* Ir6Ti5Zn(001) surface (space group Immm), 12.3 Å slab: HSE12s electronic DOS in a window of about ±0.2 eV centered on the Fermi energy 0.578 states/eV per atom
* Rh4PtGa5 (space group P4/mmm): r2SCAN lattice parameter along the a axis 2.924 Å, c 16.16 Å
* Nb4Pt3Rh (space group P4/mmm): PBEsol (remark: without LO-TO splitting) highest Γ-point phonon frequency 238 cm⁻¹
* NiSi2Zr2(010) surface (space group C2/m), 3.9 Å slab: PBEsol surface energy γ 2.46 J m⁻²